First-principles data

compound  case  method  remark  E_VBM − E_vac (top side) [eV]  vacuum-aligned CBM (top-side vacuum reference) [eV]
parallel bilayer GaS with AbbA BccB stacking  biaxial strain of +2%, stacking sequence read from the bottom up, capital letters denote anions  optB86b-vdW  not checked against measurements  -6.023  -4.348